Within DFT-r2SCAN, V_O–2H complex near the interface of a-HfO2 on a-InGaZnO4 (depth in a-InGaZnO4 = 6.3 Å, relative to interface 1) (remark: one site in one model; a nearby site is lower; a lower state of another sort isn't counted; a lower structure may be missing; the passivant doesn't stay bonded at the defect; includes a wider rearrangement of the stack; not checked against measurements) is found to have a binding energy (positive if bound) relative to 2 separate atoms of interstitial H 5.8 Å into the amorphous InGaZnO4, Fermi level at the VBM of amorphous InGaZnO4 of -0.86 eV, an interstitial-H binding energy (positive if bound) relative to 2 separate H_i 5.8 Å into amorphous InGaZnO4, Fermi energy at the a-InGaZnO4 gap center of -0.86 eV and a BE (positive if bound) vs. 2 separate interstitial H 5.8 Å into a-InGaZnO4, EF set at the a-InGaZnO4 CBM of -0.86 eV.